Simulation summary

r2SCAN run on Ta2CrB2 [P4/mbm] finished: ωp = 2.4 eV, vF,rms = 0.29 ×10⁶ m/s, D(EF) including both spins = 0.30 per eV per atom, electron-phonon coupling strength = 0.20, transport electron-phonon coupling constant = 0.22, phonon energy ħω where cumulative λtr(ω) reaches λtr/2 = 32 meV
r2SCAN run on MoNiP2 [P63/mmc] finished: plasma energy ħω_p along a = 3.3 eV, ħω_p,c = 3.5 eV
r2SCAN run on NiAs-type AlP finished: ωp = 3.1 eV, vF,rms = 0.82 ×10⁶ m/s, ω_log = 26 meV, Allen–Dynes root-mean-square phonon frequency ω2 = 30 meV, λ⟨(ħω)²⟩ = 250 meV², energy below which phonons contribute 50% of the EPC constant λ = 26 meV
r2SCAN run on Nb2Si [I4/mcm] finished: plasma energy ħω_p along a = 2.8 eV, ħω_p,c = 4.0 eV